{"compound": "trigonal Li3YBi2", "space_group": "P-3m1", "system": "temperature: 300", "method": "r²SCAN", "intrinsic Seebeck coefficient S at 300 K (consensus of both scattering models) [uV/K]": 0}
{"compound": "rock-salt LaP", "space_group": "Fm-3m", "system": "temperature: 300", "method": "PBEsol", "intrinsic Seebeck coefficient S at 300 K (consensus of both scattering models) [uV/K]": -29}
{"compound": "rhombohedral Bi2SCl", "space_group": "R-3m", "system": "temperature: 300", "method": "r²SCAN", "intrinsic Seebeck coefficient S at 300 K (consensus of both scattering models) [uV/K]": 20}